Crystal, Symmetry, Case, Theory, Density of states within about 0.2 eV of the Fermi level [states/eV per atom]
HfNbO4, I41/a, "(001) surface, 10.4 Å film", WC, 0.558